First-principles data

Q: What does TPSS give for WN (space group Cm)?
A: The D(E) averaged from about 0.2 eV below to about 0.2 eV above EF is 0.134 states/eV per atom.

Q: What does TASK give for TaSnS₂Se₂ (space group P3m1)?
A: The D(E) averaged from about 0.2 eV below to about 0.2 eV above EF is 0.466 states/eV per atom.

Task: estimate the DFT-PBEsol result for LaNiCuSi2 (space group I-4m2) (on the lattice of ZrNiCuSi2).
Answer: D(E) averaged from about 0.2 eV below to about 0.2 eV above EF 0.579 states/eV per atom, Drude plasma energy ħω_p averaged over directions 4.601 eV, unscreened plasma energy in the basal plane 4.263 eV, Drude plasma energy ħω_p along the c axis 5.210 eV, ρ0λ averaged over transport directions 10.52 10⁻¹⁶ Ω m² and in-plane ρλ product 10.64 10⁻¹⁶ Ω m²

Task: estimate the DFT-HSE06 result for MoRhAl (space group I4mm).
Answer: D(E) averaged from about 0.2 eV below to about 0.2 eV above EF 0.442 states/eV per atom, Fermi-surface average of vF 3.501 10⁵ m/s, isotropic shear modulus μ (Hill approximation) 129.8 GPa, VRH Young's modulus 329.2 GPa, isotropic Poisson ratio (VRH) 0.268 and polycrystalline longitudinal sound velocity 6.775 km s⁻¹

Task: estimate the DFT-PBEsol result for AgTaPt₂ (space group Pmm2).
Answer: D(E) averaged from about 0.2 eV below to about 0.2 eV above EF 0.567 states/eV per atom, Fermi-surface average of vF 5.284 10⁵ m/s, isotropic shear modulus μ (Hill approximation) 77.37 GPa, VRH Young's modulus 209.3 GPa, Drude plasma energy ħω_p averaged over directions 5.545 eV and ρ0λ averaged over transport directions 9.778 10⁻¹⁶ Ω m²

Task: estimate the DFT (LDA) result for LaCo₂B₂ (space group I4/mmm) (at p = 12 GPa).
Answer: D(E) averaged from about 0.2 eV below to about 0.2 eV above EF 0.399 states/eV per atom

Task: estimate the DFT (LDA) result for CuZnSn₂Sb₄ (space group I-4) (at p = 4.5 GPa).
Answer: D(E) averaged from about 0.2 eV below to about 0.2 eV above EF 0.310 states/eV per atom

Q: What does LDA (VWN) give for NbW2CN2 (space group Amm2)?
A: The D(E) averaged from about 0.2 eV below to about 0.2 eV above EF is 0.341 states/eV per atom.